Calculated properties

- Cl_i in a-Ga-Zn-O (Ga:Zn = 2:1), site where it relaxes to chloride at q = -1, with a Cl–Zn bond of 2.25 Å and a Cl–Ga bond of 2.55 Å, Fermi level at the CBM, referenced to ½Cl₂: hybrid DFT (HSE06) (remark: a learned potential made the glass; not checked against measurements; one site in one model; includes a lasting rearrangement of the glass) defect formation energy, q = -1 -1.20 eV
- Al(CH3)2 adsorbed on Al-terminated γ-TiAl(110) precovered with 4.4 N(CH3)2 per nm², slab area 1.37 × 10⁻¹⁴ cm² per cell: RPBE//rev-vdW-DF2 (remark: the same calculation in rev-vdW-DF2 missed its lab check on clean surfaces; the layer rearranges into a higher form than its reference, and a lower one may exist) formation energy relative to Al(s), CH₄(g) and H₂(g) 2.11 eV
- surface-bound Al(CH₂CHCH₂)I on aluminum-terminated Ni₂Al₃(10-11): rev-vdW-DF2 (remark: this method missed its lab check; some starts fell apart, so it may be short-lived) reaction energy to form it from solid aluminum and gaseous CH₄, HI and H₂ 0.02 eV
- Ni(CH₃N(CH₃)CH₂CHN(CH₃)CH₃) adsorbate on NiAl(100) with Al termination: rev-vdW-DF2 (remark: this method missed its lab check) reaction energy to form it from solid nickel and gaseous CH₄, NH₃ and H₂ 3.62 eV
- interstitial H near the interface of nitrided SiO2 on 4H-SiC(11-20), 6.8 Å into the 4H-SiC from interface 2, bonded to 1 C at charge +1, bonded to 4 Si at charge -1, Fermi level at the VBM of 4H-SiC, against H2 molecules: hybrid DFT (HSE06) (remark: one site in one model; its depth differs with its charge; not checked against measurements) formation energy (q = -1) 4.23 eV
- AlH2Cp adsorbed on Al-terminated D023-ZrAl3(110): RPBE//rev-vdW-DF2 (remark: the same calculation in rev-vdW-DF2 missed its lab check) formation energy (against AlH2Cp(g)) -1.56 eV, formation energy relative to Al(s), CH₄(g) and H₂(g) 5.60 eV
- In_Hf near the a-HfO₂/a-InGaZnO₄ interface, 5.7 Å from interface 1 into the amorphous HfO₂ layer, 7 O neighbours, Fermi level at the valence-band maximum of amorphous InGaZnO₄, elemental references tetragonal In and hcp Hf: DFT (r2SCAN) (remark: one site in one model; not checked against measurements) formation energy (q = -1) 7.95 eV
- CHOH* on Ir(111) bearing 2.5 pre-adsorbed N,N′-dimethylacetamidinate (Me-amd) ligands per nm², 1.61 nm² cell, Me-amd: N,N'-dimethylacetamidinate: optB88-vdW//rev-vdW-DF2 (remark: the same calculation in rev-vdW-DF2 missed its lab check on clean surfaces) energy of formation from CH₄(g), H₂O(g) and H₂(g) 1.11 eV
- O vacancy in the interfacial region between HfO₂ and the Ga-terminated GaAs(001) substrate, 2.3 Å into the amorphous HfO2 from interface 2, the lower cation-terminated (001) face of GaAs against HfO2, at a site bonded to 3 Hf, Fermi level at the VBM of GaAs, against O2 molecules: HISS (remark: one site in one model; the defect moves or rebonds away from this site; a charge may be bound only by the small cell; not checked against measurements) formation energy (q = +1) 4.69 eV
- CH3C(CH)NH2 adsorbed on Al/Cu-terminated θ-CuAl2(101): rev-vdW-DF2 (remark: this method missed its lab check) energy of formation from CH₄(g), NH₃(g) and H₂(g) 2.49 eV
- interstitial N₂ molecule in amorphous In-Ga-Zn oxide (In:Ga:Zn = 5:1:6), adjacent to a void, where the charge 0 state is an N₂ molecule with one N bound to Zn (2.49 Å) and one bound to no metal, Fermi energy at the conduction band edge, relative to gaseous N₂: hybrid DFT (HSE06) (remark: a learned potential made the glass; not checked against measurements; without dispersion; one site in one model) defect formation energy, q = 0 0.91 eV
- H interstitial (H_i) near the interface, o-HfO₂(100) on a-SiO₂, 1.9 Å into the amorphous SiO2 from interface 1, bonded to 1 O at charge +1, bonded to 1 Si at charge -1, Fermi level at the VBM of orthorhombic HfO2, against H2 molecules: DFT (r2SCAN) (remark: one site in one model; not checked against measurements) formation energy (q = +1) -3.12 eV
- SiH₂CH₃/CH₃-covered tetragonal MoSi₂(112) (Si-terminated, 6.5 CH₃/nm²), slab area 1.24 × 10⁻¹⁴ cm² per cell: optB88-vdW//rev-vdW-DF2 (remark: the same calculation in rev-vdW-DF2 missed its lab check on clean surfaces; the surface itself rearranges; the layer has a lower arrangement that the search missed; may include a further rebuilding of the surface) energy of formation from CH₄(g), SiH₄(g) and H₂(g) 0.03 eV, ΔΔE_ads vs. clean surface (positive = weaker binding) 0.69 eV
- interstitial O atom in the vicinity of the a-Al₂O₃/a-InGaZnO₄ interface, 6.0 Å into the amorphous InGaZnO4 from interface 2, bonded to 2 O at charge +2, bonded to 1 Ga + 3 In + 1 Zn at charge -2, Fermi level at the VBM of amorphous InGaZnO4, against O2 molecules: hybrid DFT (HSE06) (remark: one site in one model; the defect moves or rebonds away from this site; not checked against measurements) formation energy (q = 0) 1.11 eV
- AlCl₂ adsorbed on Rh(111) already carrying 9.9 AlCl adsorbates per square nanometre, slab area 1.01 × 10⁻¹⁴ cm² per cell: r2SCAN+rVV10//rev-vdW-DF2 (remark: the same calculation in rev-vdW-DF2 missed its lab check on clean surfaces; an adsorbed state may be short-lived; the slab's lower magnetic state isn't used) formation energy relative to Al(s), HCl(g) and H₂(g) -2.69 eV
- Hf(MeCp)2(NH3) adsorbed on Hf/N-terminated HfN(100): RPBE//rev-vdW-DF2 (remark: the same calculation in rev-vdW-DF2 missed its lab check; some starts fell apart, so it may be short-lived) reaction energy to form it from solid hafnium and gaseous CH₄, NH₃ and H₂ 14.48 eV
- N vacancy near the interface of SiO2 on Si3N4 (model 2), 6.3 Å deep in amorphous Si₃N₄ measured from interface 2, site bonded to 3 Si atoms, Fermi level at its own VBM, N₂ molecules as reservoir: DFT (r2SCAN) (remark: one site in one model; not checked against measurements) formation energy (q = +2) 1.46 eV, formation energy (q = +1) 2.29 eV, formation energy (q = 0) 3.04 eV, formation energy (q = -1) 5.07 eV
- As_Ga near the interface of Al₂O₃-capped, cation-terminated In₀.₅Ga₀.₅As(001), 6.5 Å into the In0.5Ga0.5As from interface 1, the upper cation-terminated (001) face of In0.5Ga0.5As against Al2O3, at a site bonded to 4 As, Fermi level at the VBM of In0.5Ga0.5As, against grey As and α-Ga: DFT (r2SCAN) (remark: one site in one model; not checked against measurements) formation energy (q = +1) 1.90 eV, formation energy (q = 0) 2.07 eV
- CCHCHCHC adsorbed on Ru/Si-terminated CsCl-type RuSi(110) precovered with 14.4 Si per nm², 0.97 nm² cell: r2SCAN+rVV10//rev-vdW-DF2 (remark: the same calculation in rev-vdW-DF2 missed its lab check on clean surfaces; the surface itself rearranges) reaction energy of formation from gaseous CH₄ and gaseous H₂ 6.31 eV, ΔΔE_ads vs. clean surface (positive = weaker binding) -0.98 eV
- COOH adsorbed on Si/Ti-terminated Ti5Si3(0001): optB88-vdW//rev-vdW-DF2 (remark: the same calculation in rev-vdW-DF2 missed its lab check; the program warned about an electronic state) energy of formation from H₂O(g), CH₄(g) and H₂(g) -0.03 eV
- CH₃O adsorbed on Mo(321) already carrying 3.0 (CH₃)₃CN adsorbates per square nanometre, slab area 1.67 × 10⁻¹⁴ cm² per cell: optB88-vdW//rev-vdW-DF2 (remark: the same calculation in rev-vdW-DF2 missed its lab check on clean surfaces; the layer has a lower arrangement that the search missed; the search may have missed a lower arrangement of the layer) energy of formation from CH₄(g), H₂O(g) and H₂(g) -0.76 eV
- interstitial H near the interface of ZrO2/SiO2 on Si(001), 2.1 Å into the amorphous SiO2 from interface 2, the first interface of SiO2 with ZrO2, bonded to 1 O at charge +1, bonded to 1 Zr at charge -1, Fermi level at the VBM of Si, against H2 molecules: DFT (r2SCAN) (remark: one site in one model; not checked against measurements) formation energy (q = +1) 0.41 eV, formation energy (q = -1) 0.48 eV
- Cl_i in a-Ga-Zn-O (Ga:Zn = 1:5), relative to ½Cl₂ with EF at the conduction band minimum, for a site whose q = -1 configuration is chloride, Cl bridging two Zn atoms at 2.35 and 2.47 Å: DD-PBE0 (remark: a learned potential made the glass; not checked against measurements; one site in one model; includes a lasting rearrangement of the glass) defect formation energy, q = -1 -1.29 eV
- fluorine interstitial in a-Ga₂O₃, site where it relaxes to a fluoride ion in charge state -1, F coordinated to two Ga atoms at 1.86 and 1.99 Å, EF at the CBM, relative to ½F₂: DD-PBE0 (remark: a learned potential made the glass; not checked against measurements; one site in one model) defect formation energy, q = -1 -4.63 eV
- N on O's site near the interface of amorphous Al2O3 on amorphous InGaZn4O7, 2.2 Å into the amorphous InGaZn4O7 from interface 1, at a site bonded to 4 Zn, Fermi level at the VBM of amorphous InGaZn4O7, against N2 molecules and O2 molecules: hybrid DFT (HSE06) (remark: one site in one model; includes a wider rearrangement of the stack; not converged with the cell's size; not checked against measurements) formation energy (q = +3) 0.76 eV, formation energy (q = +2) 1.97 eV
- SiH₃SiH₂ adsorbate on a tetragonal WSi₂(112) slab with Si termination and a pre-existing Si adlayer of 14.5 atoms/nm², slab area 1.24 × 10⁻¹⁴ cm² per cell: RPBE//rev-vdW-DF2 (remark: the same calculation in rev-vdW-DF2 missed its lab check on clean surfaces; an adsorbed state may be short-lived; the search may have missed a lower arrangement of the layer) reaction energy of formation from gaseous SiH₄ and gaseous H₂ -0.29 eV, ΔΔE_ads vs. clean surface (positive = weaker binding) 0.12 eV
- CH₂C(O)CHCHCHCH(ads) on Pt(111): rev-vdW-DF2 (remark: this method missed its lab check) energy of formation from CH₄(g), H₂O(g) and H₂(g) 5.67 eV
- near-interface In_P in the pseudomorphic In₀.₅Ga₀.₅As/InP(001) heterostructure, 8.1 Å into the InP from interface 1, at a site bonded to 4 In, Fermi level at the VBM of In0.5Ga0.5As, against tetragonal In and black P: DFT (r2SCAN) (remark: one site in one model; not converged with the cell's size; not checked against measurements) formation energy (q = +2) 3.15 eV
- cyclo-C(CH₂CH₃)(SiI)CHCHCHCH_ads at the Co/Si-terminated CoSi₂(110) surface: RPBE//rev-vdW-DF2 (remark: the same calculation in rev-vdW-DF2 missed its lab check) formation energy (gas-phase reference states: CH₄, SiH₄, HI, H₂) 7.39 eV
- an O vacancy near the interface of GeO2 on Ge(110), 0.6 Å into the amorphous GeO2 from interface 1, at a site bonded to 2 Ge, Fermi level at the VBM of Ge, against O2 molecules: hybrid DFT (HSE06) (remark: one site in one model; not checked against measurements) formation energy (q = +2) 3.95 eV, formation energy (q = +1) 3.44 eV, formation energy (q = 0) 2.60 eV
- an O vacancy near the interface of Al2O3 on In-terminated InP(001), 1.1 Å into the amorphous Al2O3 from interface 1, the upper cation-terminated (001) face of InP against Al2O3, at a site bonded to 2 Al + 1 In, Fermi level at the VBM of InP, against O2 molecules: HISS (remark: one site in one model; not checked against measurements) formation energy (q = +1) 3.29 eV, formation energy (q = 0) 4.67 eV
- chlorine interstitial in low-density a-InGaZnO₄ with a density of 4.75 g cm⁻³, site where it relaxes to chloride at q = -1, with a Cl–In bond of 2.60 Å and a Cl–Zn bond of 2.71 Å, Fermi level at the CBM, referenced to ½Cl₂: hybrid DFT (HSE06) (remark: a learned potential made the glass; not checked against measurements; one site in one model) defect formation energy, q = -1 -1.47 eV